OH-terminated α-cristobalite SiO2(101) bearing 4.9 single Si–OH groups per square nanometer, O atom (in C2H6GaO; bonded to H and Ga; accepting an H bond from O) of the adsorbed product of the step O-GaEt2* + H2O → O-GaEt(OH)* + C2H6 (earlier: GaEt3 binds at O-H and loses Et as C2H6), surface coverage 0.61 nm⁻²
functional: r2SCAN+rVV10
remark: the product may have lower forms
length of the O–H bond: 0.96 Å
length of the O–Ga bond: 1.82 Å
H···acceptor distance of the hydrogen bond accepted from O: 1.64 Å
z − z(top heavy atom of the adsorbate-free surface): 1.3 Å